{"formula": "substitutional Ge at the Ni site 0.5 Å below the Ni/Si-terminated NiSi(111) surface", "case": "axis convention b < a < c", "xc": "r2SCAN+rVV10 on rescaled rev-vdW-DF2 geometries", "remark": "the same calculation in rev-vdW-DF2 missed its lab check on pure metals; a host atom moved far off its site", "Ge-on-Ni substitutional formation energy E_form with chemical potentials from the elemental solids (Ni ferromagnetic) [eV]": 0.88, "energy change on moving the impurity to this site from an equivalent site 4.0 Å below the surface [eV]": -2.24}
{"formula": "an isolated pair of neutral Zr and La atoms", "case": "lowest electronic state found, relative to the separate atoms", "xc": "scalar-relativistic r2SCAN", "remark": "not checked against measurements; r2SCAN's free Zr atom has a configuration that isn't the lowest in CCSD(T); r2SCAN's free La atom has a configuration that isn't the lowest in CCSD(T)", "interaction energy at a separation of 1.1 Å [eV]": 174.0, "interaction energy at a separation of 1.2 Å [eV]": 115.2, "interaction energy at a separation of 1.3 Å [eV]": 76.29, "interaction energy at a separation of 1.4 Å [eV]": 49.55, "interaction energy at a separation of 1.5 Å [eV]": 31.79, "interaction energy at a separation of 1.6 Å [eV]": 19.76}